## Hf4IrPt3Si4 (space group No. 6), no spin
DFT (r2SCAN) results
cell volume per atom: 15.9 Å³/atom

## RbAu (space group No. 62), start: r²SCAN
GW (G0W0@r²SCAN) results
calculated bandgap: 1.31 eV

## EuClF (space group No. 129)
DFT (r2SCAN) results
largest local moment: 6.77 μ_B
μ_0M: 1.40 T
lowest energy among non-FM spin configurations, referenced to FM: 0.0 meV per magnetic atom

## NaAlC (space group No. 216)
DFT (r2SCAN) results
net magnetization: 0.00 Bohr magnetons per atom